| Formula | Case | Functional | Remark | Result |
|---|---|---|---|---|
| a-InGaZnO4 obtained at a quenching rate of 3 K ps⁻¹ | O atom (bonded to 1 Ga and 2 Zn at 1.86 to 1.90 Å), no defects, quench #4 | LAK on r²SCAN geometries | such values missed their lab check; a learned potential made the glass | quadrupole coupling C_Q of ¹⁷O 3.76 MHz |
| low quartz (silica) | N interstitial | DD-RSH-CAM | a lower state may be missing; the host's gap may be too wide; this method missed its lab check | transition level above valence band (+2/+1) 3.43 eV; transition level below conduction band (+2/+1) 7.49 eV; transition level above valence band (+1/0) 4.14 eV; transition level below conduction band (+1/0) 6.78 eV; transition level above valence band (0/-1) 7.15 eV; transition level below conduction band (0/-1) 3.77 eV |
| OH adsorbed on Rh(111) precovered with 6.0 Cl per nm² | 1.01 nm² cell | RPBE//rev-vdW-DF2 | the same calculation in rev-vdW-DF2 missed its lab check on clean surfaces | formation energy (against H2O(g) and H2(g)) 0.78 eV; change in adsorption energy from the clean surface (positive if weaker) 0.25 eV |
| clean Cu(111) | reaction BuSH → SH* + C4H9* (BuSH = butanethiol), 0.88 nm² supercell, gas pressure 10 Pa | transition-state theory on rev-vdW-DF2//r²SCAN+rVV10 | this method missed its lab check on sticking probabilities; the product can fall back, so it assumes a further step that takes 1 s; with estimated vibrations | log10 of the net rate per site in s⁻¹, ignoring competing reactions (150 °C) -4.6; log10 of the net rate per site in s⁻¹, ignoring competing reactions (250 °C) -6.4; log10 of the net rate per site in s⁻¹, ignoring competing reactions (350 °C) -7.5; log10 of the net rate per site in s⁻¹, ignoring competing reactions (450 °C) -8.3 |
| free-standing HfO2 slab (parent phase: tetragonal P42/nmc, orientation: (001), cation layers: 6) | 2 O replaced with 2 NH per face per 25 Å² surface unit cell, indices based on a 3.6 × 3.6 × 5.2 Å unit cell | r²SCAN+rVV10 | not checked against measurements; it may have no barrier to the lower form; only metastable | mean bond length in cation layer 1 (counted from the surface, mean of both faces) 2.094 Å; mean bond length in cation layer 2 (counted from the surface, mean of both faces) 2.125 Å; mean bond length in cation layer 3 (counted from the surface, mean of both faces) 2.133 Å |
| atomic Cl adsorbed on Si(111), with one CH3 on each top Si atom | surface coverage 0.87 /nm² | r²SCAN+rVV10 | the gap nearly closes, so it's sensitive to the cell and method | shortest nonbonded distance from adsorbate Cl to surface H 2.46 Å |
| CCHO adsorbed on Mo(111) | - | rev-vdW-DF2 | - | shortest bond from adsorbate C to surface Mo 2.17 Å; shortest bond from adsorbate O to surface Mo 2.12 Å; C-C bond length within the adsorbate 1.43 Å; C-H bond length within the adsorbate 1.10 Å; C-O bond length within the adsorbate 1.41 Å |
| surface reaction cyclo[C(C(CH)(CH3))CHCHC(CH2)CHCH](a) → cyclo[C(C(C)(CH3))CHCHC(CH2)CHCH](a) + H(a) on the Ru(10-11) facet | - | optB88-vdW//rev-vdW-DF2 | the same calculation in rev-vdW-DF2 missed its lab check | activation barrier from the adsorbed reactant 0.46 eV |
| gas-phase reaction Cu(dmap)2 → Cu(CH3N(CH2)CH2CH(CH3)O) + Hdmap | Hdmap: 1-dimethylamino-2-propanol, dmap: 1-dimethylamino-2-propoxide | ωB97M-V//PBE0-D3(BJ) | this method missed its lab check on main-group barriers; the saddle lies below the separated products | activation enthalpy at 298 K (one step) 198.9 kJ/mol |